Computed values

When an O atom (bonded to 2 In and 2 Zn; 2.58 Å from the defect) at an O vacancy holding two H (charge 0; as two H on metals; the missing O was bonded to 2 In, 1 Ga and 1 Zn; nearest metals Ga at 1.7 Å, Zn at 2.1 Å, In at 2.5 Å, In at 2.8 Å and Ga at 2.9 Å) in a-InGaZnO4 at a low density of 5.53 g/cm³ is calculated with DFT (r2SCAN) (remark: not checked against measurements; a learned potential made the glass; with the core hole its sign may differ), the initial-state O 1s core-level binding energy shift relative to the O average in the defect-free film is 0.25 eV and the initial-state oxygen 1s core-electron binding energy minus that of the same atom without the defect is 0.24 eV.